Crystal & Space group & System & Theory & Remark & Result & lab value \\
\hline
Ba$_{3}$La$_{4}$O$_{9}$ & #155 & - & GGA-PBEsol & - & volume per atom 19 Å³ per atom & - \\
GaAl$_{3}$As$_{2}$Sb$_{2}$ & #115 & - & GGA-PBEsol & - & lowest zone-centre optic mode frequency (negative when imaginary) 48.80 cm^-1 & - \\
NbOFBr2 & C2 & - & SevenNet-l3i5+D3(BJ) (machine-learned potential) & - & K$_{0}$ 16 GPa & - \\
In5GaAsPSb4 & Cm & - & r2SCAN+D3(BJ) & - & theoretical energy gap 0.0 eV & - \\
Zn$_{2}$GeO$_{4}$ & #55 & fixed Zn$_{2}$SiO$_{4}$ cell & r2SCAN+rVV10 & - & theoretical energy gap 2.7 eV & unstrained Zn2GeO4 (R-3): band gap 4.68 eV \\
K$_{2}$CaH$_{3}$F & #71 & +0.5% isotropic strain within the (001) plane & HSE & - & volume per atom 20 Å³ per atom & - \\
Lu2PbI2 & R-3m & -1.5% biaxial strain in the (0001) plane & r²SCAN & doubtful: the gap is so narrow that the bands may be crossed or inverted & theoretical energy gap 0.1 eV & - \\
ZnYGaSe$_{2}$STe & #1 & fixed ZnInGaSe$_{2}$STe cell & HISS & without LO-TO splitting & top zone-centre optical mode 351 cm^-1 & - \\
Zn$_{2}$ScPd$_{2}$ & #12 & - & r²SCAN & - & volume per atom 16 Å³ per atom & - \\
AgC$_{2}$N$_{3}$ & #62 & +2% biaxial strain in (001), no Poisson relaxation & HSE & - & theoretical energy gap 5.0 eV & - \\
Ba$_{2}$ZrSnO$_{6}$ & #225 & - & MACE-MPA-0 (machine-learned potential) & - & E$_{f}$ -2.9 eV per atom & - \\
Rb$_{2}$BaSrSb$_{2}$ & #115 & - & SevenNet-l3i5 (machine-learned potential) & - & K$_{0}$ 16 GPa & - \\
Ti$_{3}$SeO$_{5}$ & #157 & - & GFN1-xTB (tight binding) & doubtful: it relaxed to a cell whose proportions differ from the given one's by over 8% & m$_{h}$* (harmonic average over directions) 1.314 m0 & - \\
ScZr2N3 & P-3m1 & - & AM05 & - & density of states N(E) averaged over approximately E$_{F}$ ± 0.2 eV 0.261 states/eV per atom & - \\
Al$_{7}$N$_{2}$P$_{5}$ & #160 & - & GGA-PBEsol & doubtful: the gap is so narrow that the bands may be inverted & effective mass of electrons 0.20 m0 & - \\
Ag$_{2}$InAlS$_{2}$Se$_{2}$ & #1 & - & r²SCAN & - & theoretical energy gap 1.3 eV & - \\